Computed values

* SnSi6C (Pm, #6), -1.5% (100) biaxial strain: PET-OMat-S (machine-learned potential) (remark: without LO-TO splitting) highest zone-center phonon frequency 722 cm⁻¹
* Cs2SrH4 (I4/mmm, #139): PBEsol+SOC (remark: without LO-TO splitting) highest zone-center phonon frequency 1099 cm⁻¹